Computed values

| compound | space group | method | remark | maximum zone-center phonon frequency (no LO-TO splitting) [cm-1] |
|---|---|---|---|---|
| rhombohedral Ge5 Si3 | #160 | PBEsol | without LO-TO splitting | 469 |
| tetragonal Ga2 La1 Sc1 | #123 | r2SCAN | without LO-TO splitting | 201 |